First-principles data

Crystal	Symmetry	Case	Functional	Remark	Result
ScTaO4	C2/m, monoclinic	-	HSE06 hybrid DFT	-	computed electronic band gap 5.70 eV
LN-type ZnTiO3	-	-	DD-RSH-CAM with spin-orbit coupling	-	computed energy by which the lowest direct gap exceeds the band gap with the DD-RSH-CAM functional 0.09 eV
UPtGa5	P4/mmm, tetragonal	-	r2SCAN meta-GGA	-	net magnetic moment μ 0.00 μB per atom
Ca2ZnP2	Cmc21, orthorhombic	(130) surface plane	r2SCAN meta-GGA	-	ionization potential (IP) 3.57 eV
YCuSi	P63/mmc, hexagonal	-	DFT (PBEsol)	-	shear modulus of elasticity 62 GPa; Young's modulus 156 GPa
La6UO12	R-3, rhombohedral	(0001) surface plane	r2SCAN+rVV10	-	E_surf 0.85 J/m2
Cs2BaNb2O7	C2/m, monoclinic	-	r2SCAN meta-GGA	-	density 5.81 g/cm³; decomposition energy ΔE_d (compound minus competing phases) -6 meV atom⁻¹; atomisation energy per atom 5.85 eV/atom
Nb2Al	P42/mnm, tetragonal	H interstitial defect	r2SCAN meta-GGA	-	binding energy for single-H insertion 0.47 eV; effective volume of one added hydrogen atom 3.2 Å³; M_tot(host cell + one H atom) − M_tot(host cell) 0.00 Bohr magnetons
Li5TaO5	C2/m, monoclinic	-	HSE06 hybrid DFT	-	E_form -2.42 eV/atom
Cu2CdSiTeSe3	Cm	(001) surface	r2SCAN+rVV10	from the mean of two faces 0.3 eV apart	electron affinity at the semilocal level 4.04 eV; semilocal IP 4.75 eV
Lu17Al6CrO36	P1	(001) surface	r2SCAN meta-GGA	-	E_surf 1.62 J/m2
BiAl2Se4	P4/nnc, tetragonal	neutral vacancy on the Se sublattice	r2SCANh	-	ΔM_tot per vacancy 0.00 Bohr magnetons